First-principles data

1. hexagonal Sb₂Te (P3̄m1): HISS DOS within ~0.4 eV of EF 0.102 states/eV per atom
2. TiNiGe (P31m), neutral germanium vacancy (next to 3 Ni and 6 Ti), 27-atom host supercell: AM05 DOS within ~0.4 eV of EF 0.846 states/eV per atom
3. Ba₃Ta₂O₇ (I4/mmm), substitutional niobium impurity at the tantalum site, 25% Nb-doped: optB86b-vdW DOS within ~0.4 eV of EF 0.255 states/eV per atom
4. Ti₅VAu₂ (P4̄m2): DFT (PBEsol) DOS within ~0.4 eV of EF 0.961 states/eV per atom
5. B2 VRu (Pm3̄m), substitutional silicon impurity at the vanadium site, 1 of 16 replaced: DFT (r2SCAN) DOS within ~0.4 eV of EF 1.331 states/eV per atom
6. PdCr₂Te₄ (I4₁/amd), substitutional manganese impurity at the chromium site, 1 of 8 replaced: DFT (LDA) DOS within ~0.4 eV of EF 0.496 states/eV per atom, spin polarization near the Fermi level 18.68 %, total magnetic moment per cell 21.22 μB, largest single-site spin moment (m_max) 3.164 μB
7. Sr₃CaAl₈ (R3m): HISS DOS within ~0.4 eV of EF 0.445 states/eV per atom
8. Y₂Pt₃Al (P6₃/mmc), substitutional germanium impurity at the aluminum site, 16.7% Ge-doped: GAM DOS within ~0.4 eV of EF 0.531 states/eV per atom
9. MgZr₆Bi₂ (P31m), neutral bismuth vacancy, 27-atom host supercell: HSEsol DOS within ~0.4 eV of EF 0.686 states/eV per atom
10. CaFe₂Ni₃ (P6/mmm), substitutional sodium impurity at the calcium site, 1 of 6 replaced: DFT (r2SCAN) DOS within ~0.4 eV of EF 0.526 states/eV per atom, spin polarization near the Fermi level -51.03 %, total magnetic moment per cell 45.05 μB, largest single-site spin moment (m_max) 3.049 μB
11. TiPdTe₄ (P3̄m1), neutral tellurium-on-palladium antisite, 24-atom host supercell: r2SCAN+rVV10 DOS within ~0.4 eV of EF 0.541 states/eV per atom
12. Bi₂Pd (Pa3̄), neutral bismuth-on-palladium antisite, 24-atom host supercell: DFT (r2SCAN) DOS within ~0.4 eV of EF 0.465 states/eV per atom